Formula & Space group & Case & Functional & Remark & Result \\
\hline
α-quartz GeO2 & P3121 & Hf on Ge's site next to N on O's site, in its lowest form at each charge & HSE06 & the pair may not be bound; the supercell may bias an open shell's anisotropy; not checked against measurements & lowest principal value of the elastic dipole (positive if it expands the crystal) (charge 0) 1.9 eV; middle principal value of the elastic dipole (positive if it expands the crystal) (charge 0) 4.4 eV; highest principal value of the elastic dipole (positive if it expands the crystal) (charge 0) 8.1 eV \\
AlAs & - & pair made of an arsenic vacancy and beryllium incorporated on the aluminum sublattice, global-minimum configuration found for each charge state & DD-r²SCAN & not checked against measurements & lowest principal value of the elastic dipole (positive if it expands the crystal) (charge -1, Fermi level at the valence band top) -20.4 eV; middle principal value of the elastic dipole (positive if it expands the crystal) (charge -1, Fermi level at the valence band top) -9.8 eV; highest principal value of the elastic dipole (positive if it expands the crystal) (charge -1, Fermi level at the valence band top) -5.8 eV \\